1. SrPt4Ag in F-43m: PET-OMAD-S (machine-learned potential) average volume per atom 18 A^3/atom
2. wurtzite beryllium sulfide in P6_3mc, -1% biaxial strain in the (0001) plane: AM05 average volume per atom 14 A^3/atom
3. ZrSe2Br2 in C2/m, -3.6% biaxial strain in the (001) plane: r2SCAN+D3(BJ) average volume per atom 26 A^3/atom
4. zinc-blende SiGe in F-43m: PBEsol average volume per atom 21 A^3/atom
5. CdZnS2 in P-4m2: PET-MAD-S 1.6 (machine-learned potential) average volume per atom 22 A^3/atom
6. MoGa3 in Pm-3m: PBEsol average volume per atom 15 A^3/atom
7. Cr3Al in Pm-3n: MACE-MPA-0 (machine-learned potential) average volume per atom 12 A^3/atom
8. Be2Hg4Te5Se in Cm: PBEsol average volume per atom 28 A^3/atom